{"formula": "HfPdRhSn", "sg": "F-43m", "xc": "r2SCAN", "mean density of states in a window of roughly ±0.2 eV centred on E_F [states/eV per atom]": 0.541, "average Fermi velocity [10⁵ m/s]": 4.259, "intraband plasma frequency ω_p (isotropic average) [eV]": 3.886, "orientationally averaged ρλ figure of merit [10⁻¹⁶ Ω m²]": 14.55}
{"formula": "BaAgGe", "sg": "P4/nmm", "xc": "HSEsol", "volume per atom [Å^3/atom]": 27.0}
{"formula": "C2Pb5Sn", "sg": "I-4", "xc": "AM05", "mean density of states in a window of roughly ±0.4 eV centred on E_F [states/eV per atom]": 0.299}
{"formula": "Li2TlAsI6", "sg": "R-3", "xc": "MS-B86bl", "enthalpy of formation [eV/atom]": -0.69}